Computed values

## wurtzite GaN (P63mc), Mn on Ga's site next to P on N's site, charge +1, spin 3/2, about Cs symmetry, nucleus: Ga with 4 N at 1.92 to 1.98 Å, 2.89 Å from the atom with the most spin, mean of 2 alike
DD-PBE0 on HSE06 geometries results
remark: the sign means little, as η is near 1
⁶⁹Ga nuclear quadrupole coupling eQV_zz/h: 15.3 MHz

## beta-Ga2O3 (C2/m), Ca on Ga's site next to interstitial Li, charge +1, spin 1/2, on the Ga site with 6 O at a mean 2.00 Å, about C1 symmetry, nucleus: Ga with 4 O at 1.80 to 1.91 Å, 1.91 Å from the atom with the most spin
r2SCAN on HSE06 geometries results
⁶⁹Ga nuclear quadrupole coupling eQV_zz/h: 32.0 MHz
N↑ − N↓ in the atom's Voronoi cell: -0.006 electrons

## bixbyite In$_2$O$_3$, (N$_\text{O}$–Ga$_\text{In}$) defect complex, charge +3, spin 1, on the In site with 6 O at a mean 2.19 Å, about C1 symmetry, nucleus: Ga with 4 O at 1.89 to 1.97 Å and 1 N at 2.06 Å, part of the defect, 2.06 Å from the atom with the most spin
HSE06 results
remark: the ground state is unsure
⁶⁹Ga nuclear quadrupole coupling eQV_zz/h: 50.7 MHz
η: 0.38
N↑ − N↓ in the atom's Voronoi cell: 0.044 electrons
integrated s spin density inside the atomic PAW sphere: 0.008 electrons
p-orbital spin population in the atom's PAW sphere: 0.030 electrons
d-projected spin magnetization within the atom's PAW sphere: 0.015 electrons